First-principles data

With HSE06, we obtain for C on Al's site next to Mg on Al's site in α-Al2O3 (R-3c) (charge -1, spin 1/2, about C1 symmetry, nucleus: O with 1 C at 1.41 Å and 3 Al at 1.95 to 2.13 Å, 1.41 Å from the atom with the most spin) a principal ¹⁷O hyperfine value (smallest in size) of -21.7 MHz, a principal ¹⁷O hyperfine value (middle in size) of -24.5 MHz, a principal ¹⁷O hyperfine value (largest in size) of -55.4 MHz and a core-polarization part of the isotropic ¹⁷O hyperfine coupling of 5.36 MHz.
With HSE06, we obtain for Au on Ga's site in InGaZnO4 (P2/m) (Ga and Zn ordered in rows, charge -1, spin 1/2, about Cs symmetry, nucleus: O with 2 Zn at 1.90 Å, 1 Ga at 1.94 Å and 1 Au at 2.35 Å, 2.35 Å from the atom with the most spin) a principal ¹⁷O hyperfine value (smallest in size) of -18.5 MHz, a principal ¹⁷O hyperfine value (middle in size) of -18.8 MHz, a principal ¹⁷O hyperfine value (largest in size) of -49.5 MHz and a core-polarization part of the isotropic ¹⁷O hyperfine coupling of 8.18 MHz.